PET-MAD-S 1.6 (machine-learned potential) predicts that B5N3P2 (R3m) has a Voigt–Reuss–Hill shear modulus of 187.7 GPa, a Hill-averaged Young's modulus of 446.3 GPa, a C11 of 429.2 GPa, a C12 of 122.8 GPa, a C13 of 95.63 GPa and a C33 of 700.7 GPa. MACE-MPA-0 (machine-learned potential) predicts that orthorhombic iron cobalt nickel boride (FeCoNi2B2) (Fmm2) has a softest optical mode frequency at q = 0 (negative if unstable) of 113.1 cm^-1. PET-OMAD-S (machine-learned potential) predicts that orthorhombic ordered Hf0.5Zr0.5O2 (Pmmn) has a mean atomic volume of 11 Å3/atom. PBEsol gives Ta2W3VC6 (Cm) (-1% biaxial strain in the (010) plane) a mean atomic volume of 10 Å3/atom. PBE gives hexagonal Tl2VCS (P-6m2) a net magnetization of 0.2 μB/atom. MACE-MPA-0 (machine-learned potential) gives Mg2BiBr (R-3m) a mean atomic volume of 28 Å3/atom. PET-OMat-S (machine-learned potential) predicts that monoclinic yttrium scandium aluminum nitride (YSc2AlN4) (C2) has a ΔHf of -1.6 eV/atom. r²SCAN predicts that orthorhombic niobium tungsten oxide (Nb3WO8) (Cmmm) (ε_biax = +1.5% in the (100) plane) has a mean atomic volume of 12 Å3/atom. HSE06 predicts that monoclinic lead hafnium tin oxide (Pb3Hf2SnO9) (Pm) has a computed Eg of 3.9 eV. PBE predicts that rhombohedral ZnGeCl6 (R-3) (in the unit cell of ZnSnCl6) has an electron band mass of 0.58 m_e. PBE+D3 gives rhombohedral InBP2 (R3m) (ε_biax = +2% in the (0001) plane) (remark: doubtful: the gap is so narrow that the bands may be crossed or inverted) a computed Eg of 0.1 eV. In experiments on InN (Fm-3m), the bulk modulus is 163 GPa (rock-salt, high-pressure phase, zero-pressure value, energy-dispersive XRD). PBE predicts that B1 indium(III) nitride has a compression modulus of 156 GPa. Measurements on CdS (P63mc) find a band gap of 2.4 eV (greenockite). HSE06@PBE gives wurtzite cadmium sulphide a computed min. direct gap of 1.997 eV. Tersoff (force field) gives orthorhombic silicon dioxide (SiO2) (Cmcm) (ε_biax = +0.5% in the (100) plane) a strain energy Es of 0.371 meV atom⁻¹ and an average in-plane stress (σxx + σyy)/2 (tensile > 0) of 0.596 GPa. PBEsol gives cubic ordered Mg0.75Cd0.25S (P-43m) (ε_biax = -3% in the (111) plane) an electron band mass of 0.23 m_e. LDA predicts that a nanosheet of Sb2SeTe2 (in-plane strain: +3%, biaxial) (remark: doubtful) has a CBM depth below vacuum of 5.3 eV.